{"compound": "Ta", "space_group": "P42/mnm", "system": "Mn migration by the interstitial mechanism", "method": "PBEsol on r2SCAN geometries", "remark": "not checked against measurements", "solution energy at the highest saddle (against bulk Mn) [eV]": 2.94}
{"compound": "polar Pca2₁ HfO₂ with cation-site fractions of 6.25% Sr and 6.25% W", "system": "σ = 0, one Hf₂₈Sr₂W₂O₆₄ SQS supercell, coherent polarization reversal with polar/spacer layer exchange", "method": "HSE06 on r2SCAN+rVV10 geometries", "remark": "not checked against measurements; may be too low, as this method's own top may lie elsewhere; another path to the same state is lower", "switching barrier [meV per formula unit]": 16.7}
{"compound": "tetragonal zirconium oxide", "space_group": "P4₂/nmc", "system": "tetragonal structure", "method": "DFT (r2SCAN)", "Bader charge of Zr (on the site beside 8 O) [e]": 2.69, "Bader charge of O (on the site beside 4 Zr) [e]": -1.34}
{"compound": "aminated monoclinic HfO₂(001) with 3.8 bridging NH₂ and 3.8 bridging OH per nm²", "system": "band of the wag of NH2 bonded to two Hf (2 modes per cell) at the reacting site after the step N-H* + HfCl4 → N-HfCl3* + HCl, simulation cell of 1.1 nm²", "method": "rev-vdW-DF2", "remark": "such values missed their lab check in r2SCAN+rVV10; the product may have lower forms", "harmonic wavenumber (intensity-weighted mean) [cm-1]": 783}